First-principles data

We ran r²SCAN on WCrNi6 in Pmm2 and found that its density of states within about 0.4 eV of the Fermi level is 0.837 states/eV per atom and its largest spin moment on one atom is 2.635 μB.
We ran TM on Pd3Cu2 in R-3m and found that its density of states within about 0.2 eV of the Fermi level is 0.996 states/eV per atom.
We ran r²SCAN on Ba3FeNb2O9 in P-3m1, trigonal and found that its spin polarisation near the Fermi level is -97.97 % and its largest spin moment on one atom is 3.706 μB.
We ran BLYP on LuNi6Se8 in Fm-3m, cubic and found that its density of states within about 0.4 eV of the Fermi level is 0.690 states/eV per atom.